## Y2LuScS6 (C2/m)
r2SCAN results
theoretical min. direct gap: 1.313 eV

## calcite-type FeBO3
HSE06 results
theoretical min. direct gap: 3.548 eV
largest atomic spin magnetic moment: 4.248 μ_B
observed: ordered moment = 4.7 μB (for Fe, 77 K)

## montroydite (HgO), -2.4% strain along the [010] axis, no transverse cell relaxation
HSE06+D3(BJ) results
theoretical min. direct gap: 2.554 eV
median optical transition energy: 6.709 eV

## ordered Zr0.5Ti0.5S0.5Se1.5 (Pm), uniaxial strain ε = +0.5% along [001]
HSE06 results
theoretical min. direct gap: 0.770 eV

## C6Br6 (P21/c), +1.5% biaxial strain in the (100) plane, other dimensions held
r2SCAN50 results
theoretical min. direct gap: 6.331 eV

## La2SnBr2 (R-3m), -1% biaxial strain parallel to (0001)
HSE12 results
theoretical min. direct gap: 0.937 eV

## ordered In0.4Ga0.6P (Cm), uniaxial strain ε = +2.4% along [010]
r2SCAN results
theoretical min. direct gap: 1.531 eV
observed: In0.4Ga0.6P (alloy, F-43m): optical gap = 1.85 eV (continuous film 3-3.5 nm thick on GaP(111), made by In ion implantation and annealing, optical absorption edge extrapolation)

## PbMg2ZnSe4 (Pm)
GW (G₀W₀@r2SCAN) results
theoretical min. direct gap: 2.712 eV

## SiF4 (I-43m)
DD-r2SCANH results
theoretical min. direct gap: 16.21 eV

## Li3N (P6/mmm), (0001) in-plane biaxial strain of +2%, no out-of-plane cell relaxation
AM05 results
theoretical min. direct gap: 1.203 eV

## C6H12S2 (P-1)
MS1 results
theoretical min. direct gap: 2.669 eV

## CdAl2O4 (Imma), +1.5% biaxial strain parallel to (001)
r2SCAN results
theoretical min. direct gap: 2.704 eV